Ce4O4Br3Cl (space group Amm2); r²SCAN+rVV10; E_form: -3.28 eV per atom
Sc2NiCuC (space group P4/mmm); r2SCAN meta-GGA; E_form: -0.38 eV per atom
Fe3RuAl4 (space group P4/mmm); r2SCAN meta-GGA; E_form: -0.33 eV per atom
C11H15Cl2NO2 (space group P2_1); r²SCAN+rVV10; E_form: -0.32 eV per atom
La3MgPd8 (space group R3m); r2SCAN meta-GGA; E_form: -0.77 eV per atom
Cs2CeCd3F12 (space group R-3m); r2SCAN meta-GGA; E_form: -2.97 eV per atom
K2BaCdBi2 (space group Pmc2_1); r²SCAN+rVV10; E_form: -0.71 eV per atom
La4GeAsTe2 (space group P2/m); r²SCAN+rVV10; E_form: -1.72 eV per atom
LaMgIn2 (space group P4/mmm); r2SCAN meta-GGA; E_form: -0.50 eV per atom
ZnAl2Te4 (space group P-42m); r²SCAN+rVV10; E_form: -0.55 eV per atom
La2YPd9 (space group P4/mmm); r2SCAN meta-GGA; E_form: -0.84 eV per atom
CaZrP (space group P4/nmm); r2SCAN meta-GGA; E_form: -1.07 eV per atom
Cs2MgVCl6 (space group P-3m1); r²SCAN+U+rVV10; E_form: -2.13 eV per atom
Li3BiI6 (space group C2); r²SCAN+rVV10; E_form: -1.02 eV per atom
La5Pb4 (space group Pnma); r2SCAN meta-GGA; E_form: -0.84 eV per atom [lab value: formation enthalpy -621.4 kJ/mol (direct isoperibol calorimetry)]
Zr5TiAl3 (space group P6_3/mcm); r2SCAN meta-GGA; E_form: -0.38 eV per atom
NaTl2SrBr5 (space group Cmc21); r²SCAN+rVV10; E_form: -1.59 eV per atom
MgFeRh2 (space group P4/mmm); r2SCAN meta-GGA; E_form: -0.41 eV per atom
KMnAuS2 (space group Cmme); r²SCAN+rVV10; E_form: -0.97 eV per atom
Tl3Sc(BO3)2 (space group P-3m1); r2SCAN meta-GGA; E_form: -2.19 eV per atom
CdFe2I2Br6 (space group P-3); r²SCAN+U+rVV10; E_form: -0.59 eV per atom
La3IrIn3Si2 (space group P-62m); r2SCAN meta-GGA; E_form: -0.76 eV per atom
AgRhF7 (space group Pnma); r2SCAN meta-GGA; E_form: -1.49 eV per atom
InGa9Sn2 (space group P4/mmm); r2SCAN meta-GGA; E_form: 0.16 eV per atom